Computed values

the aqueous reaction Si(NH2)3(NHSiH3) + H2SO4 → SiH3(NH2) + Si(NH2)3(OS(O)2(OH)), undissociated molecules at 1 mol/L in pure water, no explicit solvent
functional: LC-ωPBE-D3(BJ)/SMD//B3LYP-D4
remark: checked against only a few measurements
ΔrG(25 °C): -122.7 kJ/mol

aqueous substitution reaction between CH3COOH and Hf(OH)3(OHf(OH)3) yielding Hf(OH)3(OC(O)(CH3)) and Hf(OH)4, 1 mol dm⁻³ in pure water, undissociated forms, no explicit solvent
functional: ωB97M-V/SMD//B3LYP-D4
remark: checked against only a few measurements
ΔrG(25 °C): 5.4 kJ/mol
Eel(products) − Eel(reactants): 21.9 kJ/mol